Calculated properties

Calculations on MgPb₃S₂Se₂ (space group R3̄m, No. 166) with r²SCAN+rVV10 yield a reciprocal of the direction-averaged inverse hole effective mass of 0.214 m_e.
Calculations on CoRh7Al8 (space group Cmmm) (middle pair) with PBEsol yield an average DOS within approximately ±0.4 eV of the Fermi level of 0.355 states/eV per atom and a pair interaction energy E_int (negative values indicate attraction) of -0.010 eV.
Calculations on a substitutional Rh impurity in copper (Cu) (space group Fm3̄m, No. 225) (substitution level 1/27) with r²SCAN (remark: doubtful) yield a substitution energy E_sub of -0.12 eV.
Calculations on a neutral Cr vacancy in MnCr2S4 (space group P-1) (28-atom cell) with v2-sregTM (remark: doubtful: the moment doesn't fit the electron count, so bands are partly filled on this k-mesh) yield a calculated energy of the lowest unoccupied state relative to the highest occupied state of 0.000 eV.
With PET-OMat-S (machine-learned potential), we obtain for Hf₂AlB₆ (space group P6/mmm, No. 191) a ΔHf of -0.62 eV per atom.
Calculations on Ca₄Ag₃Bi (space group R3̄m, No. 166) with HISS yield a C33 of 42.13 GPa, a C44 of 18.29 GPa, a VRH Poisson's ratio of 0.289, a longitudinal sound velocity vl (polycrystalline) of 3.254 km/s, a S-wave velocity of the polycrystalline material of 1.773 km/s and a ΘD (elastic) of 194.4 K.
With HSE06, we obtain for HfZrAg₂ (space group P4mm, No. 99) a C33 of 149.0 GPa, a C44 of 74.97 GPa and a VRH Poisson's ratio of 0.296.
With PET-OMat-S (machine-learned potential), we obtain for a Te dopant on a Br site in Tl₂PdCl₃Br (space group Amm2, No. 38) (substitution level 1/4) a substitution energy E_sub of 1.80 eV.
Calculations on Au₂Sn₃ (space group P6₃/mmc, No. 194) with r²SCAN (remark: doubtful) yield an average DOS within approximately ±0.4 eV of the Fermi level of 0.374 states/eV per atom.
With rev-vdW-DF2, we obtain for an ultrathin sheet of PdNb₂S₃Se₃ (space group Cm, No. 8) (1-layer) an average DOS within approximately ±0.2 eV of the Fermi level of 0.196 states/eV per atom.
With r²SCAN, we obtain for a neutral N vacancy (next to 2 Al and 2 Sc) in Sc5Al3N8 (space group P-4) (32-atom cell) a total spin magnetic moment of the cell of 1 μB and a maximum site-projected spin moment of 0.088 μB.
Calculations on SnGe2Te3 (space group P3m1) with PBEsol yield a calculated largest gap near EF of 0.352 eV and a calculated energy of the lowest unoccupied state relative to the highest occupied state of 0.352 eV.
With PBEsol, we obtain for a (111) film of Mn3Sb (about 9 Å thick, with Ni for the outermost Mn) an electron work function of 4.55 eV.
Calculations on Hg₂Zn₄S₂Te₃Se (space group Cm, No. 8) with optPBE-vdW (remark: doubtful: it includes the strain energy of another functional's geometry) yield an enthalpy of mixing ΔH_mix from the P3m1 end members HgZn₂SSe₂ and HgZn₂STe₂ of 1.824 meV per atom.
Calculations on TiCo (space group Pnma, No. 62) with MEAM (force field) (remark: doubtful: it relaxed to a cell whose proportions differ from the given one's by over 8%) yield a cell volume per atom of 12.8 A^3/atom.
Calculations on Pt substituting for Co in B2 CoAl (space group Pm-3m) (1 in 16) with r²SCAN yield a substitution energy E_sub of -0.59 eV.
Calculations on the In₃GaN₂As₂(010) surface (space group Cm, No. 8) (3.8 Å thick) with r²SCAN yield an EA of 3.59 eV.
With PBEsol, we obtain for Ta₅Mo (space group P3̄m1, No. 164) a cell volume per atom of 17.2 A^3/atom.
Calculations on NiCu₅Al₆ (space group Cmmm, No. 65) with HSE06 yield an average DOS within approximately ±0.4 eV of the Fermi level of 0.169 states/eV per atom.
Calculations on Sr2FeRuO6 (space group Fm-3m) with HISS yield a polycrystalline shear modulus in the Voigt-Reuss-Hill approximation of 108.8 GPa, a modulus of elasticity (Hill average) of 274.7 GPa, a maximum site-projected spin moment of 4.210 μB, an enthalpy of mixing ΔH_mix from the Pm3̄m end members SrFeO₃ and SrRuO₃ of -168.5 meV per atom, a VRH Poisson's ratio of 0.262 and a longitudinal sound velocity vl (polycrystalline) of 7.508 km/s.
With MACE-MPA-0 (machine-learned potential), we obtain for the Hf₄AuGaN₂(112̄0) surface (space group P6̄m2, No. 187) (4.8 Å thick) a specific surface energy of 1.62 J m-2.
Calculations on silica (SiO₂) (space group C2/m, No. 12) with PBEsol yield a ΔHf of -2.84 eV per atom. When SiO2 (phase not stated) is measured, the formation enthalpy is -910.9 kJ/mol (298 K).
With HISS, we obtain for the RbLi₂YCl₆(112̄0) surface (space group R3̄, No. 148) (9.7 Å thick) an EA of 2.12 eV.
With HSEsol, we obtain for the (001) surface of Au4Ag3In2 (space group C2/m) (8.4 Å film) an average DOS within approximately ±0.2 eV of the Fermi level of 0.328 states/eV per atom.